An O vacancy paired with interstitial H in monoclinic HfO2 (P21/c, monoclinic) (charge +1, at a 3-fold site of O, C1 symmetry, local vibrational mode: the highest of 2) was studied in RPBE at r2SCAN's lattice (remark: the H fills the vacancy), where its harmonic wavenumber equals 1371 cm-1.
A C-for-Si substitution paired with interstitial Li in α-quartz SiO2 (P3221, trigonal) (charge +1, C2 symmetry, local vibrational mode: the 3rd highest of 3, in a phonon gap) was studied in HSE06 at r2SCAN's lattice (remark: its lab check passed, but had no case like this), where its harmonic wavenumber equals 990 cm-1.
Within rev-vdW-DF2, the band of the antisymmetric N-H stretch of weakly hydrogen-bonded NH2 bonded to Si (the higher in wavenumber of 2 such; one mode per cell) at the reacting site after the step Mo(CO)6 → Mo(CO)5* + CO on (0001)-oriented β-Si3N4 with 6.0 NH2 and 6.0 NH surface species per nm² (cell area 1.5 nm²) (remark: such values missed their lab check in r2SCAN+rVV10; the product may have lower forms) is found to have a harmonic wavenumber of 3529 cm-1.
gaseous TaCl2Br (name: bromodichlorotantalum) was studied in ωB97X-D3(BJ) (remark: a ground state's spin is unsure), where its harmonic wavenumber (mode 1 of 6 in ascending order) equals 45 cm-1, its harmonic wavenumber (mode 2 of 6 in ascending order) equals 63 cm-1, its harmonic wavenumber (mode 3 of 6 in ascending order) equals 88 cm-1, its harmonic wavenumber (mode 4 of 6 in ascending order) equals 276 cm-1, its harmonic wavenumber (mode 5 of 6 in ascending order) equals 396 cm-1 and its harmonic wavenumber (mode 6 of 6 in ascending order) equals 402 cm-1.
A P-for-Zn substitution in wurtzite ZnO (charge +3, C3v symmetry, local vibrational mode: the highest of 3 found about its light atoms, 2-fold degenerate) was studied in RPBE at r2SCAN's lattice (remark: its lab check passed, but had no case like this; further local modes may be missing), where its harmonic wavenumber equals 920 cm-1.
The band of the bend of NH bonded to three Ga (12 modes per cell) on GaN(10-10) with NH2 and H coadsorbed one per site on all first-layer Ga and N atoms respectively (cell area 1.0 nm²) was studied in rev-vdW-DF2, where its harmonic wavenumber (intensity-weighted mean) equals 993 cm-1.
Within HSE06 at r2SCAN's lattice, a Si antisite on the C site paired with interstitial O in 4H-SiC (P63mc, hexagonal) (4H polytype, charge 0, C1 symmetry, local vibrational mode: the 2nd highest of 3 found about its light atoms, an asymmetric Si-Si-Si stretch, in a phonon gap) (remark: its lab check passed, but had no case like this; the structure changed as it relaxed) is found to have a harmonic wavenumber of 700 cm-1.
Within DFT (r2SCAN), a Se substitutional paired with interstitial O in diamond cubic Si (charge +2, Cs symmetry, local vibrational mode: the 2nd highest of 2, mostly of atoms other than the defect's O) is found to have a harmonic wavenumber of 638 cm-1, a harmonic wavenumber (64-site cell, one k-point) of 648 cm-1 and a harmonic wavenumber (¹⁸O in place of ¹⁶O at the defect's O) of 635 cm-1.
Within DFT (r2SCAN), a B-for-Ga substitution paired with interstitial H in zinc-blende GaAs (F-43m, cubic) (charge 0, C3v symmetry, local vibrational mode: the 3rd highest of 4, 2-fold degenerate) (remark: less sure, as it changed much in a smaller cell) is found to have a harmonic wavenumber of 515 cm-1, a harmonic wavenumber (D in place of the defect's H) of 483 cm-1 and a harmonic wavenumber (¹⁰B in place of ¹¹B at the defect's B) of 536 cm-1.
The band of the antisymmetric deformation of GeH3 bonded to Ge (2 modes per cell) at the reacting site before the step GeH3* → GeH* + H2(g) (at the two atoms of one dimer (Ge-GeH3 and Ge-H)) on otherwise H-passivated Ge(001)-(2×1) surface (cell area 2.6 nm²) was studied in rev-vdW-DF2, where its harmonic wavenumber (intensity-weighted mean) equals 845 cm-1.
Within DFT (r2SCAN), a N-for-O substitution paired with a Si-for-Ga substitution in InGaZnO4 (P2/m, monoclinic) (Ga and Zn ordered in rows, charge 0, C1 symmetry, local vibrational mode: the 3rd highest of 4, mainly a stretch of O-Si) (remark: its lab check passed, but had no case like this) is found to have a harmonic wavenumber of 795 cm-1, a harmonic wavenumber (³⁰Si in place of ²⁸Si at the defect's Si) of 790 cm-1, a harmonic wavenumber (¹⁵N in place of ¹⁴N at the defect's N) of 794 cm-1 and a harmonic wavenumber (¹⁸O in place of ¹⁶O at an O 1.69 Å from the defect's Si) of 760 cm-1.
Interstitial F in zinc-blende SiGe (F-43m) (an ordered alloy, charge -1, C3v symmetry, local vibrational mode: the 2nd highest of 3, in a phonon gap) was studied in DFT (r2SCAN) (remark: its lab check passed, but had no case like this; the cell may be too small; may depend on the cell's size and k-points), where its harmonic wavenumber equals 271 cm-1 and its harmonic wavenumber (³⁰Si in place of ²⁸Si at a Si 1.85 Å from the defect's F) equals 268 cm-1.
Ti on Al's site next to interstitial H in wurtzite AlN (P63mc) (charge 0, Cs symmetry, local vibrational mode: the 3rd highest of 3) was studied in PBEsol at r2SCAN's lattice, where its harmonic wavenumber equals 1226 cm-1.
Within RPBE, a Cl-for-S substitution paired with interstitial H in 2H-MoS2 (2H polytype, at the measured lattice, charge 0, Cs symmetry, local vibrational mode: the highest of 5, mainly a stretch of Mo-H) is found to have a harmonic wavenumber of 2082 cm-1.
Within DFT (PBEsol), the band of the symmetric Si-H stretch of SiH3 bonded to Si (2 modes per cell) at the reacting site after the step Si2H6(g) → SiH3* + SiH3* (at the two atoms of one dimer (bare Si and bare Si)) on otherwise H-covered Si0.25Ge0.75(001)-2×1 (2.5 nm² cell) (remark: the product may have lower forms) is found to have a harmonic wavenumber (intensity-weighted mean) of 2123 cm-1.
Within RPBE, interstitial H in 2H-WS2 (P63/mmc) (2H polytype, at the measured lattice, charge +1, D3h symmetry, local vibrational mode: the 2nd highest of 3) is found to have a harmonic wavenumber of 659 cm-1.
The band of the antisymmetric deformation of CH3 bonded to N (mixed with the antisymmetric deformation of CH3 bonded to Si; 4 modes per cell) at the reacting site after the step SiMe3(NMe2) → SiMe3* + NMe2* on bare α-Al2O3(0001) (1.4 nm² cell) was studied in rev-vdW-DF2 (remark: such values missed their lab check in r2SCAN+rVV10; the product may have lower forms), where its harmonic wavenumber (intensity-weighted mean) equals 1433 cm-1.
P on Ga's site in beta-Ga2O3 (C2/m) (charge +2, at a 4-fold site of Ga, Cs symmetry, local vibrational mode: the highest of 4) was studied in DFT (r2SCAN) (remark: its lab check passed, but had no case like this), where its harmonic wavenumber equals 1006 cm-1.
As on Te's site next to interstitial H in zinc-blende CdTe (F-43m) (charge 0, C3v symmetry, local vibrational mode: the highest of 3, mainly a stretch of As-H) was studied in RPBE at r2SCAN's lattice, where its harmonic wavenumber (64-site cell, one k-point) equals 2022 cm-1.
Within ωB97X-D3(BJ), gaseous CrF3⁺ (triplet, cation of: chromium trifluoride) is found to have a harmonic wavenumber (mode 1 of 6 in ascending order) of 147 cm-1, a harmonic wavenumber (mode 2 of 6 in ascending order) of 215 cm-1, a harmonic wavenumber (mode 3 of 6 in ascending order) of 220 cm-1, a harmonic wavenumber (mode 4 of 6 in ascending order) of 806 cm-1, a harmonic wavenumber (mode 5 of 6 in ascending order) of 944 cm-1 and a harmonic wavenumber (mode 6 of 6 in ascending order) of 945 cm-1.
Within ωB97X-D3(BJ), gaseous ZnClBr⁻ (doublet, anion of: bromochlorozinc) is found to have a harmonic wavenumber (mode 1 of 3 in ascending order) of 82 cm-1, a harmonic wavenumber (mode 2 of 3 in ascending order) of 213 cm-1 and a harmonic wavenumber (mode 3 of 3 in ascending order) of 296 cm-1.
Within HSE06 at r2SCAN's lattice, Si on In's site in bixbyite In2O3 (Ia-3) (charge +1, S6 symmetry, local vibrational mode: the 2nd highest of 3 found about its light atoms, in a phonon gap) (remark: its lab check passed, but had no case like this; further local modes may be missing; may lie within the host's longitudinal optical band) is found to have a harmonic wavenumber of 268 cm-1.
Within rev-vdW-DF2, the band of the Ru-C stretch of CH bonded to two C and Ru (mixed with the Ru-N stretch of NH bonded to C and Ru; the lower in wavenumber of 2 such; one mode per cell) at the reacting site after the step aniline → NHPh* + H* (aniline dissociates at a bond to H) on clean Ru(0001) surface (cell area 1.0 nm²) (remark: such values missed their lab check in r2SCAN+rVV10; the product may have lower forms) is found to have a harmonic wavenumber of 448 cm-1.
Within HSE06 at r2SCAN's lattice, a C-for-O substitution in baddeleyite (ZrO2) (charge +3, at a 3-fold site of O, C1 symmetry, local vibrational mode: the 2nd highest of 2, mainly a stretch of O-C) (remark: its lab check passed, but had no case like this) is found to have a harmonic wavenumber of 1014 cm-1.
Within RPBE at r2SCAN's lattice, Si on Ga's site next to interstitial H in CuAu-I ordered InGaAs2 (P-4m2) (In and Ga in alternate (001) planes (the real alloy is mostly random), charge 0, Cs symmetry, local vibrational mode: the highest of 5, mainly a stretch of Si-H) is found to have a harmonic wavenumber (64-site cell, one k-point) of 1892 cm-1.
Within ωB97X-D3(BJ), gaseous AlBr2 (name: aluminium dibromide) is found to have a harmonic wavenumber (mode 1 of 3 in ascending order) of 98 cm-1, a harmonic wavenumber (mode 2 of 3 in ascending order) of 360 cm-1 and a harmonic wavenumber (mode 3 of 3 in ascending order) of 479 cm-1.
Within PBEsol at r2SCAN's lattice, an Al-for-Y substitution paired with an Y vacancy in cubic Y2O3 (Ia-3, cubic) (charge -3, C1 symmetry, local vibrational mode: the highest of 2 found about its light atoms, mainly a stretch of O-Al) (remark: its lab check passed, but had no case like this) is found to have a harmonic wavenumber of 719 cm-1.